Simulation summary

formula	space group	case	method	remark	E_vac − EF [eV]	measured
HfTa2C3(001)	I4/mmm	13.5-Å-thick slab	PBE	-	3.75	-
TiPdSi2	Pmn21	(100) surface, 3.9 Å film	PBEsol	-	4.56	-
HfMoP2(010)	Imm2	5.1-Å-thick slab	PBEsol	-	4.45	-
OsSnS(100)	Pmn2_1	4.6-Å-thick slab	PBE	-	4.29	-
rock-salt ZrN(001)	Fm-3m	11.5-Å-thick slab	PBE	-	2.34	ZrN (Fm-3m): work function 3.9 eV
SnCuO2	P4mm	two-dimensional (2D) nanosheet, thickness of 3 layers	PBE+D3(BJ)	-	5.12	-
L12 Fe3Ga(111)	-	4.2-Å-thick slab	r2SCAN+rVV10	-	4.87	-
Zr2Te3Se	-	sheet	RPBE	doubtful	4.77	-
ZrPtSi	F-43m	(110) surface, 6.4 Å film	PBE	-	3.89	-
Ta2CSe(11-20)	P-6m2	9.5-Å-thick slab	PBE	-	3.96	-
HfTiGe2	Amm2	(010) surface, 5.7 Å film	r2SCAN+rVV10	-	4.16	-
rock-salt HfN(001)	-	4.5-Å-thick slab	RPBE	-	1.92	HfN (Fm-3m): work function 3.7 eV